Computed values

When the Vac_Ge^{0} defect in rutile germanium oxide (space group P4_2/mnm) (-0.5% biaxial strain in the (001) plane, 24-atom supercell) is calculated with PBEsol+D3(BJ) (remark: doubtful: the moment doesn't fit the electron count, so bands are partly filled on this k-mesh), the net μ_spin per cell is 3.692 μB and the largest atomic spin magnetic moment is 0.375 μB.
When the Vac_Zn^{0} defect in zinc(II) sulfide (ZnS) (space group I-4m2) (-1.5% biaxial strain in the (001) plane, 32-atom supercell) is calculated with GGA-PBE (remark: doubtful: the moment doesn't fit the electron count, so bands are partly filled on this k-mesh), the net μ_spin per cell is 0.889 μB and the largest atomic spin magnetic moment is 0.080 μB.
We ran r²SCAN on a Zn substitutional on B in hexagonal MgRbBO₃ (space group P6₃/mmc, no. 194) (sublattice concentration 1/6) and found that its net μ_spin per cell is 0.991 μB and its largest atomic spin magnetic moment is 0.156 μB.
When the Vac_Ba^{0} defect in orthorhombic perovskite barium titanium oxide (-2.4% biaxial strain in the (001) plane, 30-atom supercell) is calculated with r²SCAN (remark: doubtful), the net μ_spin per cell is 1.999 μB and the largest atomic spin magnetic moment is 0.176 μB.
When the Vac_Te^{0} defect (next to 3 Mo) in MoS2Te2W (space group P3m1) (periodic cell with 24 atoms) is calculated with GGA-PBE, the net μ_spin per cell is 0.000 μB and the largest atomic spin magnetic moment is 0.000 μB.
We ran PBE+D3(BJ) on a neutral P-on-S antisite (site 2 of 3) in AsPS3 (space group P21/c) (40-atom cell) and found that its net μ_spin per cell is 1 μB and its largest atomic spin magnetic moment is 0.222 μB.
When a vanadium substitutional on W in zinc tungsten oxide (ZnWO4) (space group F-43m) (with 25% vanadium) is calculated with GGA-PBEsol, the net μ_spin per cell is 1 μB and the largest atomic spin magnetic moment is 0.198 μB.
When the B_Ge defect in zinc metagermanate ilmenite (with 12.5% boron) is calculated with GGA-PBEsol, the net μ_spin per cell is 1 μB and the largest atomic spin magnetic moment is 0.223 μB.
We ran RPBE on the Bi_Ti defect (site 2 of 2) in BST 50/50 (BaSrTi2O6) (space group R3m) (with 12.5% bismuth) (remark: doubtful) and found that its net μ_spin per cell is 0.407 μB and its largest atomic spin magnetic moment is 0.082 μB.
We ran PBE0 on the Sb_Se^{0} defect (next to 3 Sb) in BiSb3Se3Te3 (space group Cm) (periodic cell with 30 atoms) (remark: doubtful) and found that its net μ_spin per cell is 0.000 μB and its largest atomic spin magnetic moment is 0.000 μB.
We ran GGA-PBE on the Vac_Si^{0} defect in willemite-II trisilicon tetranitride (space group I-43d) (periodic cell with 28 atoms) and found that its net μ_spin per cell is 4 μB and its largest atomic spin magnetic moment is 0.427 μB.
When the Pd_Co defect in dicobalt boride (Co2B) (space group I4/mcm) (with 25% palladium) is calculated with GGA-PBEsol (remark: doubtful), the net μ_spin per cell is 3.228 μB.